First-principles data

Crystal  Symmetry  Case  Functional  Remark  Result
bare m-HfO₂(001) in a rearranged geometry after 1:2 exchange of oxygen for chlorine at 5.7 O sites/nm²  -  reaction O(surface) + Cl2(g) → 2 Cl(surface) + 1/2 O2(g), simulation cell with a 1.05 nm² cross-section parallel to the surface  HSE06//r²SCAN+rVV10  not checked against measurements; a rebuilt layer, which a real surface needn't reach  average reaction energy from zero to this coverage -0.49 eV
Ni_Ir defect 0.3 Å beneath the Al/Ir-terminated (110) surface of IrAl  -  -  rev-vdW-DF2  -  Ni height above the topmost atoms of the clean surface -0.32 Å; off-centre displacement of the nickel atom 0.06 Å; distance from the nickel atom to its nearest aluminum neighbor 2.44 Å; distance from the nickel atom to its nearest iridium neighbor 2.90 Å; q_Bader(Ni) -0.83 e; maximum host-atom displacement 0.05 Å
bixbyite indium oxide  Ia-3, #206  Cu substitutional on In, charge -1, spin 1/2, on the In site with 6 O at a mean 2.19 Å, about C2 symmetry, nucleus: In with 6 O at 2.13 to 2.27 Å, 3.41 Å from the atom with the most spin, mean of 2 alike  HSE06 hybrid DFT  -  NQCC of ¹¹⁵In 153 MHz; nuclear quadrupole coupling asymmetry η 0.78; Voronoi spin population of the atom 0.000 electrons
the gas-phase dissociative ionization e⁻ + GeCl3(OSiMe3) → GeCl2(OSiMe3)⁺ + Cl + 2 e⁻  -  -  r²SCAN-D4//ωB97X-D3(BJ)  not checked against measurements  thermodynamic energy threshold E_thr at 0 K 11.63 eV